First-principles data

Al3Li (Pm-3m), Al-rich by 0.2 at.% | RPBE + transition-state theory with r2SCAN vibrations (remark: the same calculation in r2SCAN missed its lab check on diffusion in compounds; a lower path may exist) | Arrhenius activation energy at 300 °C of the net-transport (not tracer) diffusivity of Li 1.72 eV | log10 of the net-transport (not tracer) diffusivity of Li in cm²/s at 100 °C -22.7 | log10 of the net-transport (not tracer) diffusivity of Li in cm²/s at 300 °C -15.0 | log10 of the net-transport (not tracer) diffusivity of Li in cm²/s at 400 °C -12.8